{"compound": "cubic K₂AgFeF₆", "space_group": "#225", "method": "PBE+U", "remark": "not the ground state", "total magnetic moment per atom [μB per atom]": 0.50}
{"compound": "hexagonal SrAlGa", "space_group": "#187", "method": "DFT (PBEsol)", "mean atomic volume [Å³ per atom]": 26.0}
{"compound": "rhombohedral SnPbSe₂", "space_group": "#166", "method": "MACE-MPA-0 (machine-learned potential)", "heat of formation [eV/atom]": -0.50}
{"compound": "tetragonal Al₂PSb", "space_group": "#115", "method": "rev-vdW-DF2", "mean atomic volume [Å³ per atom]": 25.1}
{"compound": "AlP", "space_group": "R-3m", "system": "on the lattice of GaP", "method": "DFT (PBE)", "softest optical mode frequency at q = 0 (negative if unstable) [cm-1]": 78.99}
{"compound": "SeMoO6", "space_group": "Cmmm", "method": "r2SCAN meta-GGA", "electron effective mass m* [m0]": 0.40}
{"compound": "zinc-blende PbTe", "space_group": "F-43m", "method": "DFT (PBE)", "total energy with respect to the NaCl-type structure [meV/atom]": 189.6}
{"compound": "orthorhombic tantalum nickel sulfide", "space_group": "#63", "system": "+1% biaxial strain in the (010) plane", "method": "PBE+D3(BJ)", "longest S bond length in the first coordination shell [Å]": 2.546, "lattice strain perpendicular to the (010) planes [%]": -0.681}